Calculated properties

| compound | case | method | remark | result |
|---|---|---|---|---|
| amorphous SiO2 slab with an areal density of 4.1 OH per nm² | etch step (*O)2Si(OH)2 + H2O(g) + H2O(g) → (*O)Si(OH)3 + *OH + H2O(g) (H2O breaking the Si-O back bond, with a second H2O as the proton's relay), at a site where one Si atom starts bonded to O at 1.60, O at 1.63, O at 1.64, O at 1.64 Å, 1.45 nm² cell | ωB97M-V//r2SCAN+rVV10 with a CCSD(T) cluster correction | r2SCAN+rVV10 missed its lab check on barriers; a higher saddle may lie on the way; one patch of a glass that a learned potential made; one site of one small amorphous model; the surface is metastable, as it has a lower form | Ea,rev (from the adsorbed products) 0.89 eV |
| Ge DB backed by three O atoms near the Ge(001)/GeO2 interface | 3.7 Å into the amorphous GeO2 from interface 2, total charge 0, reaction: Ge-H + NH3 → Ge-NH2 + H2 | r2SCAN+rVV10 | one path at one site in one model; the bonds that change differ from those named; more than one step, with one saddle converged; the products have a lower arrangement; not checked against measurements | Ea,rev 0.97 eV |
| SiO2/Si0.75Ge0.25(001) strained to Si | Si dangling bond (backed by two Si and one Ge, a model of the Pb1 centre) near the interface, 1.0 Å into the Si0.75Ge0.25 from interface 1, total charge -1, reaction: Si-H → bare Si + H in a nearby bond | HISS | one path at one site in one model; the products have a lower arrangement; the same calculation in HSE06 missed its lab check | Ea,rev 0.34 eV |
| SiO2/Si(001) interface with a Si dangling bond backed by two Si and one O (model 3) | 0.7 Å into the Si from interface 2, total charge -1, reaction: Si-H + H in a bond of the channel → bare Si + H2 | HISS | one path at one site in one model; the bonds that change differ from those named; the climb out of an intermediate well exceeds this barrier; more than one step, with one saddle converged; the products have a lower arrangement; the same calculation in HSE06 missed its lab check | Ea,rev 0.26 eV |
| V_O defect in the vicinity of the interface between HfO2/SiO2 and Si0.75Ge0.25(001) coherently strained to Si | 2.6 Å into the amorphous SiO2 from interface 1, the upper (001) face of Si0.75Ge0.25 against SiO2, total charge 0, reaction: among the atoms of Si-Si + HF, a step that breaks F-H and forms Hf-O, O-Hf, Si-H and Si-F | r2SCAN+rVV10 | one path at one site in one model; a more direct path may be much lower; not checked against measurements | Ea,rev 4.41 eV |
| fluorinated α-Al2O3(1-102) with 8.2 terminal F and 8.2 μ-F per nm² | etch step *AlF + *O + HF(g) + HF(g) → *AlF-F + *O-H + HF(g), where F is shared with Al (HF splitting its H-F bond over AlF and O, with a second HF as the proton's relay), at a site with one Al that starts bonded to O at 1.83, O at 1.85, O at 1.88, O at 1.94, O at 2.00 and F at 1.93 Å, 1.22 nm² cell | RPBE//r2SCAN+rVV10 | not checked against measurements; a barrierless path may exist; a higher saddle may lie on the way; other bonds change too; the barrier may be largely the molecule's release from another site; the product isn't quite the equation's; the saddle covers only a later part of the step; the saddle covers only part of the step; the surface is metastable, as it has a lower form | reverse barrier height measured from the adsorbed product state 2.16 eV |
| β-Si3N4(0001) surface with 6.0 NH2/nm² and 6.0 NH/nm² | reaction N-Si(SiCl3)Cl2* + NH2 → N-Si(SiCl3)Cl(NH2)* + Cl (ligand's substitution by a radical; following N-H* + Si2Cl6 → N-Si(SiCl3)Cl2* + HCl; the grafted Si is bonded to one NH of the surface; SiCl3 = trichlorosilyl), 1.50 nm² cell | RPBE//r2SCAN+rVV10 | not checked against measurements; a barrierless path may exist; a state is metallic, and so sensitive to the k-mesh | reverse Ea, largest rise from a local minimum to a saddle along the reverse path 1.50 eV; effective barrier with desorption included (largest climb from any state to a later one along the reaction path) 0.97 eV |
| vacant O site near the boundary between a nitrided SiO2 film and the polar faces of the 4H polytype of SiC | 0.6 Å into the amorphous SiO2 from interface 2, the C face, (000-1), of 4H-SiC against nitrided SiO2, total charge 0, reaction: Si-C + H2O → Si-OH + H-C | HSE06 hybrid DFT | one path at one site in one model; an end point may not be fully relaxed; may include a change elsewhere in the stack; not checked against measurements | Ea,rev 2.02 eV |